| formula | symmetry | system | method | bulk modulus [GPa] |
|---|---|---|---|---|
| AgAlS2 | P3m1 | -0.75% uniaxial strain along [0001] | PBEsol | 90 |
| Ba<sub>2</sub>NCl | R-3m | - | LDA | 52 |